Simulation summary

| crystal | symmetry | system | method | remark | result |
|---|---|---|---|---|---|
| B4As3P | I-42m | (116) surface | DFT (r2SCAN) | may be polar | γ_surf 1.7 J m⁻² |
| Nb2PSe2 | P63/mmc | - | DFT (r2SCAN) | - | magnetic moment per atom 0.0 μB per atom |
| Al3NiHf2 | R-3m | - | DFT (r2SCAN) | - | K0 140 GPa |
| Nb3Sc6C8 | P-1 | helium at an interstitial site | DFT (r2SCAN) | - | single-atom helium binding energy in the host -0.84 eV; change in cell volume induced by one extra helium atom 2.6 Å³; change in total cell magnetisation on addition of one helium atom -0.91 μ_B |
| Al3GeSeS | P3m1 | - | DFT (r2SCAN) | - | mass density 3.09 g/cm³; cohesive energy per atom 3.88 eV atom⁻¹; Fermi-level density of states 0.168 per eV per atom |
| In5Cu3Sb2S6 (110) surface | I-43m | - | DFT (r2SCAN) | perhaps lowered by a distortion | γ_surf 0.5 J m⁻² |
| LiNiF6 | R-3 | (2-1-13) surface | r²SCAN+U+rVV10 | - | γ_surf 0.4 J m⁻² |
| Mg6GeO8 (120) surface | Cmcm | - | DFT (r2SCAN) | - | E_vac − E_VBM 5.6 eV |
| Ti5ScN4 | C2/m | - | DFT (r2SCAN) | - | cell volume per atom 12 Å³ per atom |
| Zr19Te20 (0001) surface | P63/mmc | - | DFT (r2SCAN) | - | γ_surf 0.1 J m⁻² |
| Bi2Gd4O | Pmmn | - | r²SCAN+rVV10 | - | magnetic moment per atom 0.0 μB per atom |
| calcite-type chromium borate | - | - | DFT (r2SCAN) | - | maximum local moment m_max 2.44 μ_B; saturation magnetic polarisation Js 0.00 T; lowest energy among non-FM spin configurations, referenced to FM -3 meV per magnetic atom |